Computed values

1. F on O's site in amorphous In-Ga-Zn oxide (In:Ga:Zn = 1:1:2), at an O site originally bonded to Ga at 1.80 Å, Ga at 1.88 Å, Zn at 1.96 Å, Fermi level at the conduction band minimum, against ½F2 and ½O2: DFT-r2SCAN (remark: a learned potential made the glass; not checked against measurements; one site in one model; in a larger cell the conduction band may take its electrons) charged-state formation energy (q = -1) 0.95 eV
2. t-phase HfO2 (P42/nmc) with 6.25% Ba (cation-site basis) and 3.12% compensating O vacancies (O-site basis), lattice-matched to the polar phase's (001) plane under +2% biaxial strain, own minimum-energy orientation, cation disorder from a single Hf30Ba2O62 SQS: r²SCAN+rVV10 (remark: not checked against measurements; the tetragonal cell is distorted, and is tetragonal only on average) pseudocubic lattice parameter, shortest axis 5.050 angstrom, bpc (apc ≤ bpc ≤ cpc) 5.114 angstrom, longest pseudocubic lattice parameter 5.384 angstrom
3. rutile TiO2/ZrO2 (100) superlattice, (m, n) = (3, 3) cation planes, stress σ = 0, SG P2, ideal rutile basis: DFT (LDA) (remark: the same calculation in PBEsol on the r2SCAN+rVV10 structure missed its lab check) electronic contribution to the permittivity along a 5.87, b-axis optical permittivity 5.99, c-axis electronic dielectric constant 6.33
4. bare hexagonal La2O3(0001), surface O atom (bonded to H and 3 La; donating an H bond to O; 0.4 Å above the adsorbate-free surface's top heavy atom) beside reacted MeOH (split into CH3O (on La) and H (on La and O)), coverage 0.83 per nm²: r²SCAN ΔSCF on r²SCAN+rVV10 geometries (remark: its lab check passed, but had no case like this; the substrate's O line converged slowly; other products may be lower) O 1s CLS in the initial-state approximation, relative to the substrate peak 1.06 eV
5. Si27C18O45H54 supercell representing low-k OSG (SiCOH) with 2 terminal methyls per 3 Si, reaction Si-CH3 + H2S → Si-SH + CH4 of one molecule with one Si-CH3 bond, precursor complex at one representative site, r(Si–C) = 1.84 Å, first shell of attacked Si: 3 O + 1 C, of leaving C: 3 H + 1 Si, at 111°, 111° and 111° from the C–Si bond: r²SCAN+rVV10 (remark: the glass is a bond-switching model) separation between the Si under attack and the departing C 1.83 angstrom, Si–S_mol distance at the attacked Si 4.96 angstrom, distance between the attacking molecule's sulfur and the transferring hydrogen 1.34 angstrom, distance d(C–H) between the leaving and transferred atoms 4.51 angstrom
6. the reaction RuF5* + AlCl2* → RuF4* + AlCl2F* on Al-terminated RuAl(100): harmonic transition-state theory on optB88-vdW//rev-vdW-DF2 (remark: the same calculation in rev-vdW-DF2 missed its lab check on barriers) log10 of the forward rate constant in site⁻¹ s⁻¹ at 200 °C and unit coverages 6.8, log10 of the forward rate constant in site⁻¹ s⁻¹ at 300 °C and unit coverages 7.9, log10 of the forward rate constant in site⁻¹ s⁻¹ at 400 °C and unit coverages 8.7, log10 kb (s⁻¹ per site, unit coverages) at 300 °C -15.0
7. amorphous In-Ga oxide (In:Ga = 3:1), In atom (bonded to 6 O at 2.14 to 2.25 Å), defect-free, quenched sample 1: HSE06 on r²SCAN geometries (remark: such values missed their lab check, which had only other elements; a learned potential made the glass) ¹¹⁵In C_Q 177 MHz
8. gallium antimonide-I, Si incorporated on the Ga sublattice: DD-RSH-CAM + a hydrogenic model with r²SCAN's band mass (remark: an unsure finite-size correction; spin-orbit coupling matters here, and is left out; not converged with the cell's size; this method missed its lab check) (+1/0) CTL above the VBM 1.01 eV, (+1/0) CTL below the CBM 0.00 eV
9. amorphous Si3N4 with 4.3 NH2 and 4.3 NH per nm², reaction WF6 → WF5* + F* (opening one of the surface's Si-N bonds), 1.16 nm² cell, gas at 10 Pa: transition-state theory on r²SCAN+rVV10 (remark: this method missed its lab check on sticking probabilities; a higher saddle may lie on the way; an unconfirmed saddle; its edge-sharing tetrahedra may be unusually reactive; one patch of a glass that a learned potential made; the adsorbed molecule has a nearly broken bond; the product can fall back, so it assumes a further step that takes 1 s; the slab has a lower form; with estimated vibrations) log10 of the net rate per site in s⁻¹ at 150 °C, ignoring competing reactions 4.2, log10 of the net rate per site in s⁻¹ at 250 °C, ignoring competing reactions 2.6, log10 of the net rate per site in s⁻¹ at 350 °C, ignoring competing reactions 0.2, log10 of the net rate per site in s⁻¹ at 450 °C, ignoring competing reactions -1.5
10. a-InGaZnO4 at a low density of 5.53 g/cm³, Zn atom (bonded to 5 O; 3.70 Å from the defect) at interstitial H (charge +1; as a hydroxyl; nearest metals Zn at 2.4 Å, Ga at 2.6 Å, Ga at 2.6 Å, In at 3.1 Å and Zn at 3.2 Å): DFT-r2SCAN (remark: not checked against measurements; a learned potential made the glass; without the cell's charged background, about 0.2 eV higher per unit of positive charge; with the core hole its sign may differ) Zn 1s XPS binding energy shift (initial-state approximation) referenced to the mean of all Zn sites in the defect-free film -0.68 eV, defect-induced initial-state shift in the Zn 1s binding energy of the same atom 0.05 eV
11. C54 titanium disilicide, vanadium incorporated on the Ti sublattice paired with a vacancy on the Ti sublattice, most stable configuration on the diffusion path: DFT-PBEsol (remark: a rival form or path lies close; not checked against measurements) minimum principal component of the elastic dipole tensor (positive = expansive) -10.2 eV, intermediate eigenvalue of the elastic dipole tensor (positive for lattice expansion) -7.3 eV, elastic dipole tensor, max. principal value (> 0 for expansion) -5.5 eV
12. Mo [Im-3m], jump of one solute Ge atom into a neighboring Mo vacancy, 2.73 Å jump with fractional vector 0.5, 0.5, 0.5: DFT-r2SCAN (remark: not checked against measurements) energy barrier Eb 0.36 eV